Crystal  System  Functional  Remark  Result
the reaction CH3CH2OH* → CH2CH2OH* + H* on Ir(111) precovered with 1.9 (Cp) per nm²  1.61 nm² cell  optB88-vdW//rev-vdW-DF2  the same calculation in rev-vdW-DF2 missed its lab check on clean surfaces' barriers; the layer has a lower arrangement that the search missed; any barrier to entering the layer is left out  transition-state energy relative to the gas-phase reactant 0.20 eV
MoO₂Br₂* → MoOBr₂* + O* on Mo(321) precovered with 7.2 CH₃/nm²  simulation cell of 1.11 nm² in the surface plane  optB88-vdW//rev-vdW-DF2  the same calculation in rev-vdW-DF2 missed its lab check on clean surfaces' barriers; the barrier may be too high, as the path starts above the reactants' lowest state; the layer rearranges into a higher form than its reference, and a lower one may exist; the search may have missed a lower arrangement of the layer  transition-state energy relative to the gas-phase reactant -2.52 eV; E_TS(covered) − E_TS(clean), both relative to the gas phase 3.64 eV
SiH₃Cl* → SiH₃* + Cl* on Ni/Si-terminated NiSi(111) with 8.6 preadsorbed CO per nm²  simulation cell of 1.16 nm² in the surface plane  RPBE//rev-vdW-DF2  the barrier may be too high, as the path starts above the reactants' lowest state; the surface itself rearranges; the layer rearranges into a higher form than its reference, and a lower one may exist  transition-state energy relative to the gas-phase reactant 2.75 eV
reaction Ru(C6H6)(chd)* → Ru(C6H6)* + chd* on Ru(10-15) precovered with 5.9 NH per nm²  1.69 nm² cell, chd: 1,3-cyclohexadiene  rev-vdW-DF2  this method missed its lab check on clean surfaces' barriers; the barrier may be far too high, as the path may not begin at the reactant's lowest pose; the layer rearranges into a higher form than its reference, and a lower one may exist; the search may have missed a lower arrangement of the layer; DFT didn't follow the whole path  transition-state energy relative to the gas-phase reactant -1.10 eV
reaction Rh(acac)(cod)* → Rh(acac)* + cod* on Rh(111) precovered with 15.9 Zn per nm²  1.57 nm² cell, acac: acetylacetonate, cod: 1,5-cyclooctadiene  RPBE//rev-vdW-DF2  only an estimate, as no saddle converged  transition-state energy relative to the gas-phase reactant 2.69 eV
AlH(CH₃)₂_ad → AlH(CH₃)_ad + CH₃_ad on F-precovered RuAl(100) (Al-term., 13.0 F_ad/nm²)  simulation cell of 1.07 nm² in the surface plane  rev-vdW-DF2  this method missed its lab check on clean surfaces' barriers; the barrier may be too high, as the path starts above the reactants' lowest state; the saddle has no imaginary mode on a rigid slab; the surface itself rearranges; the layer rearranges into a higher form than its reference, and a lower one may exist; any barrier to entering the layer is left out; the saddle is mainly another motion than the bond's breaking  transition-state energy relative to the gas-phase reactant -0.51 eV
reaction Al(CH3)2Cl* → Al(CH3)Cl* + CH3* on Al-terminated γ-TiAl(110) precovered with 17.5 Al per nm²  simulation cell of 1.37 nm² in the surface plane  optB88-vdW//rev-vdW-DF2  the same calculation in rev-vdW-DF2 missed its lab check on clean surfaces' barriers; the barrier may be too high, as the path starts above the reactants' lowest state  transition-state energy relative to the gas-phase reactant -0.59 eV; E_TS(covered) − E_TS(clean), both relative to the gas phase 0.61 eV